| crystal | symmetry | method | remark | alloy formation enthalpy from the P$\bar{4}$2m parent compounds Cu$_2$CrS$_4$ and Co$_2$CrS$_4$ [meV/atom] |
|---|---|---|---|---|
| CoCuCrS$_4$ | #16 | PBEsol+SOC | doubtful: it includes the strain energy of another functional's geometry | 11.57 |